r²SCAN gives alpha-germanium(II) telluride (biaxially strained by -2% in the (0001) plane) an energy relative to the unstrained structure of 6.670 meV/atom and an average in-plane stress (tensile positive) of -1.897 GPa.